{"compound": "L12 titanium trialuminide", "space_group": "Pm-3m, no. 221", "system": "arsenic dissolved at low concentration", "method": "r2SCAN", "remark": "it replaces Ti; with a chemical potential of -1.63 eV for the replaced atom", "solution energy referenced to the solute's elemental chemical potential [eV]": 0.82}
{"compound": "(110) BaMo(PO4)2 surface", "space_group": "P-1, no. 2", "system": "top layer O, then O, from the bulk band edges", "method": "HSE06", "electron affinity (EA) [eV]": 4.74}